Simulation summary

## Cs4Hg3Zn3Si2Se12 (C2/c)
DFT-r2SCAN results
volume: 30.9 Å³/atom